DFT results

crystal; space group; measured; functional; remark; calculated band gap [eV]
rhombohedral MoIn6O12; R-3, No. 148; -; DFT-HSE06; -; 3.1
orthorhombic LuGeAsTe4; Pnma, No. 62; -; DFT-HSE06; -; 0.6
trigonal HfPt2S6; P-31m, No. 162; -; G0W0 with spin-orbit coupling; -; 2.0
trigonal WTa8; P-31m, No. 162; -; DFT-r2SCAN; -; 0.0
triclinic BeZn3HgSe5; P1, No. 1; -; DD-RSH-CAM with spin-orbit coupling; -; 2.5
trigonal Nd4O5Se; P-3m1, No. 164; -; DFT-HSE06; 4f levels left out; 3.3
orthorhombic KSiH3; Pnma, No. 62; -; HSEsol; -; 2.7
orthorhombic Al3InAg4K8As8; Pccm, No. 49; -; r2SCAN+rVV10; -; 1.0
monoclinic ordered Sn0.5Ge0.5Te; Cc, No. 9; -; DFT-HSE06; -; 0.7
orthorhombic Be4Si3S10; C222, No. 21; -; DFT-HSE06; -; 3.7
trigonal Y2TeS2; P-3m1, No. 164; -; DFT-HSE06; -; 2.4
orthorhombic CdAsP; I212121, No. 24; -; DFT-HSE06; -; 1.1
Ag3VS4; P-43m; -; r2SCAN+rVV10; -; 0.9
CdZnBr4; I41cd; -; DFT-HSE06; -; 4.0
K3NaTa4O12; R3m; -; DFT-HSE06; -; 3.7
cubic BiRbCs2Te3; P213, No. 198; -; DFT-HSE06; -; 2.2
trigonal Sb2Se; P-3m1, No. 164; -; r2SCAN+rVV10; -; 0.0
orthorhombic BeHg2Te3; Cmc21, No. 36; -; HSE06+D3; -; 1.4
monoclinic Zr3YKCs8Sb4As4; C2, No. 5; -; DFT-r2SCAN; -; 0.9
VMn; Pm-3m; -; DFT-HSE06; -; 0.0
triclinic HfLiNaCs2O4; P-1, No. 2; -; DFT-HSE06; -; 4.5
Pr2MgNiO6; P63mc; -; DFT-r2SCAN; 4f levels left out; 1.9
triclinic Sc4Sb4SeS11; P1, No. 1; -; r2SCANh; -; 2.1
tetragonal In2ZnSiAs4; I-4, No. 82; -; DFT-HSE06; -; 1.0
rhombohedral GaAuO2; R-3m, No. 166; -; DFT-HSE06; -; 1.0
GdYCu2O4; P-3m1; -; DFT-r2SCAN; -; 3.0
orthorhombic TiSiO4; Cmcm, No. 63; -; DFT-r2SCAN; -; 2.1
monoclinic WSnO4; C2/c, No. 15; WSnO4 (β, cubic, P213): band gap = 2.6 eV; DFT-HSE06; -; 3.1
monoclinic Be2La2O5; C2/c, No. 15; -; DD-r2SCANH with spin-orbit coupling; -; 6.7
monoclinic K6NaCaScC6N12; P2/m, No. 10; -; DFT-HSE06; -; 4.5
cubic GaCr3; Fm-3m, No. 225; -; DFT-HSE06; -; 0.0
cubic OsTaSb; F-43m, No. 216; -; optB86b-vdW; -; 0.5